Calculated properties

At the r2SCAN meta-GGA level, a neutral O interstitial in CdTiTeO6 (P312) (27-atom cell) shows a largest host-atom relaxation distance of 0.539 Å.
According to r2SCAN meta-GGA, a neutral Ba vacancy in Ba2SrIn2As4 (P-1) (36-atom cell) has a mean radial shift ⟨Δr⟩ of the defect's first neighbours (negative if inward) of 0.093 Å and a largest host-atom relaxation distance of 0.246 Å.
According to PBEsol+D3, the (010) surface plane of InHg2CuSe4 (#8) (4.2 Å slab) has an ionization potential of 5.12 eV.
According to DFT (PBEsol), the (100) surface plane of Nb5Ta6 (#12) (5.9 Å slab) has a vacuum work function of 3.71 eV.